compound & space group & system & method & net magnetization [Bohr magnetons per atom] & experimental value \\
\hline
Cs2F6MgMn & R3m, no. 160 & - & PBE+U & 0.0 & - \\
O4VW & Pmn2_1, no. 31 & constrained to the NbWO4 lattice & GGA-PBE & 0.3 & - \\
CoPd & P-6m2, no. 187 & uniaxially strained by +0.75% along [0001] & r2SCAN meta-GGA & 1.2 & unstrained CoPd (phase not stated): saturation moment per atom 1.16 μB \\